Computed values

tetragonal Al₂Pd₈Se [P4/mmm] by DFT (r2SCAN) → energy of formation -0.54 eV/atom
monoclinic Hg₂K₃SbO₆ [C2/m] by DFT (r2SCAN) → energy of formation -1.30 eV/atom
monoclinic Ca₃Cu₃As₄O₁₆ [C2] by r2SCAN+U → energy of formation -1.88 eV/atom
CsGaF4 [P4/mmm] by DFT (r2SCAN) → energy of formation -3.02 eV/atom
monoclinic BaFrAsSe₄ [P2₁/m] by r2SCAN+rVV10 → energy of formation -1.16 eV/atom
hexagonal Al₃RuY₁₀ [P6₃/mmc] by DFT (r2SCAN) → energy of formation -0.31 eV/atom
monoclinic Cs₂ZnBr₄ (cesium tetrabromozincate) [P2₁/m] by r2SCAN+rVV10 → energy of formation -1.68 eV/atom
Y5Pt2In4 [Pbam] by DFT (r2SCAN) → energy of formation -0.95 eV/atom
orthorhombic MnAg₂GeSe₄ [Pmn2₁] by r2SCAN+rVV10 → energy of formation -0.39 eV/atom
La11Ni4Al9 [Cmmm] by DFT (r2SCAN) → energy of formation -0.41 eV/atom
tetragonal Bi₄Pd₅ [I4/m] by DFT (r2SCAN) → energy of formation -0.22 eV/atom
tetragonal Pb₂PdNiSc₂Li₂ [P-4m2] by DFT (r2SCAN) → energy of formation -0.55 eV/atom
orthorhombic SnAu₂BaSe₄ [I222] by r2SCAN+rVV10 → energy of formation -0.81 eV/atom
monoclinic Hf₅ScC₆ [C2/m] by DFT (r2SCAN) → energy of formation -0.98 eV/atom
monoclinic SnPdK [C2/m] by DFT (r2SCAN) → energy of formation -0.44 eV/atom
rhombohedral PuNa₆O₆ [R-3] by r2SCAN+U → energy of formation -2.07 eV/atom